First-principles data

* gas-phase proton-transfer reaction SiHF₂CH₃ + HF → SiHF₃ + CH₄: CCSD(T)//ωB97X-D3(BJ) (remark: the same calculation in ωB97M-V missed its lab check on activation energies) ΔH‡(298 K) relative to separated reactants on the singlet surface 142.6 kJ mol⁻¹
* β-ZrF4(100), ligand transfer F* + SiCl4 → Cl* + SiFCl3, which hands Cl to a top Zr atom (originally bonded to 6 F; already with 2 Cl in place of as many F), 1.54 nm² cell: r2SCAN+rVV10 (remark: this method missed its lab check on barriers; includes a rearrangement after desorption) overall barrier height with desorption, max(Ej − Ei) for state j after state i 1.56 eV
* the reaction Mo((CH3)3CN)2(N(CH3)2)2* → Mo((CH3)3CN)2(N(CH3)2)* + N(CH3)2* on Mo(110) precovered with 11.4 Si per nm², 1.75 nm² cell: harmonic transition-state theory on optB88-vdW//rev-vdW-DF2 (remark: the same calculation in rev-vdW-DF2 missed its lab check on clean surfaces' barriers; the surface itself rearranges; may be too fast, as any rise to the separated fragments isn't counted) lg(k_fwd/s⁻¹) at 200 °C 6.4, lg(k_fwd/s⁻¹) at 300 °C 7.7, lg(k_fwd/s⁻¹) at 400 °C 8.6, log10 of the probability of reaction per surface impingement from the gas at 300 °C 0.0
* InGaZnO4 [P2/m], N on O's site next to a vacancy of In, Ga and Zn ordered in rows, charge -1, spin 1/2, on the In site with 6 O at a mean 2.19 Å and the O site with 1 Ga and 3 In at a mean 2.15 Å, about C1 symmetry, nucleus: In with 6 O at 2.08 to 2.31 Å, 3.11 Å from the atom with the most spin: HSE06 hybrid DFT (remark: this charge is never the stable one; the isotropic part lacks core polarization) indium-115 isotropic HFC constant 11.2 MHz, anisotropic ¹¹⁵In hyperfine interaction constant b (A∥ = a + 2b) 1.81 MHz
* InP, Hᵢ, charge 0, spin 1/2, about C3v symmetry, nucleus: P with 1 H at 1.46 Å and 3 In at 2.57 Å, 3.02 Å from the atom with the most spin: PBEsol on HSE06 geometries (remark: this charge is never the stable one; the isotropic part lacks core polarization; in a test radical the isotropic part was over 25% off the all-electron value) isotropic hfcc a(³¹P) 267 MHz, anisotropic part of the ³¹P hyperfine tensor, (A∥ − a_iso)/2 -7.67 MHz
* isolated W adatom at the A-type step (square microfacet) of Mg(0001): RPBE (remark: the same calculation in r2SCAN+rVV10 missed its lab check on barriers; the adatom is metastable, as it's lower once it enters or rearranges the surface) hopping activation energy along the base of the step 0.444 eV
* hydroxylated α-cristobalite SiO₂(101) (single silanols, 4.9 OH/nm²), band of the symmetric Hf-N stretch of N bonded to two C and Hf (mixed with the rock of CH3 bonded to N; symmetric N-C stretch of CH3 bonded to N; one mode per cell) at the reacting site after the step La-O-H* + Hf(NMe2)4 → La-O-Hf(NMe2)3* + HNMe2 (earlier: LaCp3 binds at O-H and loses Cp as CpH, then H2O replaces the grafted group's Cp with OH, releasing CpH (twice)), cell area 1.6 nm²: r2SCAN+rVV10 (remark: other bonds also changed, which the equation doesn't show; the product may have lower forms) average interatomic distance in the bonds that stretch 2.037 angstrom, Cartesian force constant of the bonded pair projected onto the bond axis 18.4 eV/Å², proportion of the band due to the named motion 44 %
* NiAl [Pm-3m], K in solid solution, element-rich limits at μi = μi(pure element) or where a vacancy formation energy reaches zero, other compounds neglected: RPBE on r2SCAN geometries (remark: the same calculation in r2SCAN missed its lab check; may not be converged with the cell's size; this route is in doubt) equilibrium activation energy for diffusion by the Ni vacancy mechanism, relative to its most stable site (Ni-rich limit) 5.15 eV, Q (V_Ni mechanism, equilibrium, Al-rich, from the most stable site) 2.20 eV
* hydroxyl-covered hexagonal La₂O₃(0001) bearing 10.0 OH groups per square nanometer, surface O atom (bonded to H and 3 La; 0.3 Å below the adsorbate-free surface's top heavy atom; one of 2 alike) beside reacted SiCl4 (split into Cl3Si (on O) and Cl (on La)), θ = 0.83 nm⁻²: r2SCAN ΔSCF on r2SCAN+rVV10 geometries (remark: its lab check passed, but had no case like this; one of several forms of this termination; the surface is metastable, as it has a lower form; the substrate's O line converged slowly; other products may be lower; a little less sure, as it converged slowly) O 1s binding energy shift relative to the substrate peak 2.10 eV, O 1s core-level shift from the substrate line (final-state part only) 1.39 eV
* loss of one Cl atom from adsorbed SiClI₂ to the surface, forming SiI₂* and Cl*, on Si-terminated Mo₅Si₃(110): rev-vdW-DF2 Cl–Si distance in the transition state, breaking bond 2.34 angstrom, magnitude of the imaginary vibrational wavenumber at the saddle point, slab kept rigid 9 1/cm, q_ads(TS), net Bader charge -0.47 e, ΔZPE‡ (forward) 0.00 eV
* amorphous InGaZnO_x (In/Ga/Zn molar ratio 1/4/1), O atom (bonded to 3 Ga; 3.98 Å from the defect) at an O vacancy (charge +2; the missing O was bonded to 2 Ga and 1 Zn; nearest metals Ga at 2.1 Å, Ga at 2.4 Å, Ga at 2.8 Å, Ga at 3.0 Å and Zn at 3.2 Å): r2SCAN meta-GGA (remark: not checked against measurements; a learned potential made the glass; without the cell's charged background, about 0.2 eV higher per unit of positive charge; with the core hole its sign may differ) initial-state O 1s core-level shift (CLS) from the mean O binding energy in the defect-free film 0.35 eV, defect-induced initial-state shift in the O 1s binding energy of the same atom 0.07 eV
* gas-phase dissociative ionization e⁻ + Cr(CO)4(NCMe) → Cr(CO)3(NCMe)⁺ (rearranged) + CO + 2 e⁻, NCMe: acetonitrile: ωB97M-V//ωB97X-D3(BJ) (remark: not checked against measurements; far from the other functionals; a ground state's spin is unsure) thermochemical threshold Eth(0 K) 6.69 eV
* the reaction Co(CH3N(CH2)CH2CH2N(CH3)CH3)* → Co* + CH3N(CH2)CH2CH2N(CH3)CH3* on Al/Co-terminated CoAl(110) precovered with 4.4 AlCl per nm², 0.91 nm² cell: optB88-vdW//rev-vdW-DF2 (remark: the same calculation in rev-vdW-DF2 missed its lab check on clean surfaces' barriers; a lower path may have been missed; DFT didn't follow the whole path) reaction barrier measured from the adsorbed reactant 1.41 eV, activation energy of the reverse reaction from the separately adsorbed products 1.03 eV
* clean Si(001)-2×1, strained by −3.0% in its plane, neutral Al atom on Si's site, 2.22 nm² cell: RPBE//r2SCAN+rVV10 (remark: r2SCAN+rVV10 missed its lab check; may include the trapping of the dopant's carrier) surface-layer segregation energy, referenced to the ninth layer, negative if favourable -0.82 eV, third-layer segregation energy between the dimer rows, referenced to the ninth layer, negative if favourable -0.37 eV, segregation energy from layer 9 to layer 4 (between dimer rows), negative if favorable -0.22 eV, E(layer 6) − E(layer 9) -0.04 eV
* SiH₃(NiPr₂) adsorbed on fluorinated bixbyite In₂O₃(111) with 3.4 bridging F per nm², molecular adsorption, coverage 0.56 nm⁻²: r2SCAN+rVV10 (remark: not checked against measurements; at best metastable, as a reacted form is lower in r2SCAN+rVV10; a bond of the surface opens) adsorption energy (negative if bound) -1.14 eV
* Al on Ga's site with added F near the interface of amorphous HfO2 on amorphous InGaZnO4, 1.0 Å into the amorphous InGaZnO4 from interface 1: TASK (remark: one site in one model; a metastable level in HSE06; the passivant doesn't stay bonded at the defect; includes a wider rearrangement of the stack; involves a charge at which the stack's own anions bond to each other; the same calculation in HSE06 missed its lab check) thermodynamic charge-state transition energy (+1/0) measured from the valence band top of amorphous InGaZnO₄ 1.15 eV
* bare β-Ga₂O₃ (010) surface, N atom (bonded to O of the surface) of reacted NF3 (split into NO (with O from the slab, with no bond to the surface) and 3 × F (on Ga)), θ = 0.73 nm⁻²: r2SCAN on r2SCAN+rVV10 geometries (remark: the surface is metastable, as it has a lower form; other products may be lower; less sure, as electrons probably drifted into a level that the hole pulls down) net Bader charge of the core-ionized nitrogen atom, core-hole charge included 0.16 e, Bader electron gain ΔN of the adsorbate in response to core ionization (overestimates the transferred charge) 1.69
* added silver atom in amorphous silicon oxycarbide with 9% C and no H, EF = Eg/2 above the VBM: r2SCAN+rVV10 on r2SCAN geometries (remark: not checked against measurements; the glass is a bond-switching model) charge state with the lowest formation energy 1 e
* complex of a regular Si–Si bond and added O close to the Si(001)–SiO₂ interface (structural model 2), d_int = 1.9 Å (in Si, from interface #1): r2SCAN meta-GGA (remark: one site in one model; not checked against measurements) passivation energy relative to O₂ molecules (negative if exothermic) with the Fermi level at Si midgap -4.71 eV, reaction energy of passivation by H₂O with H₂ released (negative if exothermic), EF at mid-gap of Si -2.22 eV
* RuSi [Pm-3m], La(Si): r2SCAN meta-GGA (remark: not checked against measurements) La impurity formation energy, referenced to bulk La and bulk Si 3.28 eV
* gaseous Zr(SiMe3)(OMe)3, name: trimethoxo(trimethylsilyl)zirconium: binary-encounter-Bethe (BEB) theory on G0W0 levels//ωB97X-D3(BJ) (remark: not checked against measurements) total cross section for ionization by electron impact at 50 eV 32.4 Å², total cross section for ionization by electron impact at 70 eV 34.1 Å², total cross section for ionization by electron impact at 100 eV 33.0 Å², total cross section for ionization by electron impact at 200 eV 26.2 Å², total cross section for ionization by electron impact at 500 eV 15.3 Å², total cross section for ionization by electron impact at 1000 eV 9.29 Å²
* GaSb, Pd(Ga): DD-RSH-CAM (remark: an unsure finite-size correction; spin-orbit coupling matters here, and is left out; may be too deep; less sure for a partly filled d or f shell) acceptor ionization energy (0/-) 0.29 eV, (0/-) charge transition level below the CBM 0.72 eV, (-/2-) charge transition level above the VBM 0.66 eV, (-/2-) charge transition level below the CBM 0.35 eV
* AlN, Pt(Al), spin magnetic moments of 2 and 3 μB in charge states +1 and 0, respectively: DD-r2SCAN + one-dimensional multiphonon theory with HSE06 coupling (remark: from an extrapolated curve; depends on where the coupling is taken; such values missed their lab check badly, and real capture can be far faster) direct multiphonon hole capture cross-section at 300 K, charge state 0 1.1e-18 cm²
* anatase TiO₂ [I4₁/amd], Co(Ti), charge -2, spin 3/2, about C2 symmetry, nucleus: Co with 6 O at 2.02 to 2.13 Å, part of the defect and with the most spin: HSE06 hybrid DFT (remark: transition-metal guests' couplings missed their lab check; the orbital term is left out, and may be large) ⁵⁹Co principal A value of smallest magnitude -113 MHz, ⁵⁹Co HFC principal value Aii of intermediate magnitude -181 MHz, ⁵⁹Co principal hyperfine coupling constant of largest magnitude -205 MHz, core-polarisation part of A_iso(⁵⁹Co) -234 MHz